Calculated properties

| Compound | Case | Method | Remark | Result |
|---|---|---|---|---|
| gaseous PMe2 | name: dimethylphosphorus | ωB97M-V//ωB97X-D3(BJ) | - | P 3p component of the MO emptied upon vertical ionization 89 %; H 1s component of the MO emptied upon vertical ionization 10 %; r_rms of the orbital vacated on vertical ionisation 1.6 Å |
| t-phase ZrO₂ (space group P42/nmc) with 12.5 cation% Gd and 12.5 cation% Ta | stress-free, one quasi-random Zr24Gd4Ta4O64 cell | PBEsol | not checked against measurements | minimum pseudocubic lattice parameter 5.109 Å; intermediate edge length of the pseudocubic cell 5.123 Å; maximum pseudocubic lattice parameter 5.184 Å |
| the reaction Me-amd* + H2O2* → HMe-amd* + OOH* on Ir(111) | HMe-amd: N,N'-dimethylacetamidine, Me-amd: N,N'-dimethylacetamidinate | RPBE//rev-vdW-DF2 | the top lies below the separated reactants or products | E_a relative to separately adsorbed reactants 0.27 eV |
| In-Ga-O in the amorphous phase (In:Ga at. ratio 1:5) | Ga atom (bonded to 4 O; to 5 O without the defect; 2.69 Å from the defect) at interstitial H (charge -1; as a hydroxyl; nearest metals Ga at 2.4 Å, Ga at 2.7 Å, In at 2.7 Å, Ga at 2.9 Å and Ga at 3.6 Å) | r2SCAN | not checked against measurements; a learned potential made the glass; metals trap two of the electrons, and in HSE06 such forms are almost never as stable as charge +1; includes a lasting rearrangement of the glass; without the cell's charged background, about 0.2 eV higher per unit of positive charge; with the core hole its sign may differ | initial-state chemical shift of the Ga 1s binding energy from its mean in the defect-free film 0.57 eV; initial-state ΔBE(Ga 1s) vs. the same atom without the defect 0.65 eV |